Simulation summary

compound; system; method; remark; E_seg vs. substitutional solute in bulk NiSi (E_seg < 0: segregation favored) [eV]
P_Si at the coincidence interface of Pnma NiSi(010) and WC-type TaN(0001) terminated by Ta; solute replacing Si, d = 3.0 Å from the interface plane, solute density 1/1.42 nm⁻², coincidence cell 5:19, twist 7.4°, ε(TaN) = 3.5%, -3%; DFT (r2SCAN); "not checked against measurements; an idealized interface, with no sites tried inside the TaN"; -0.25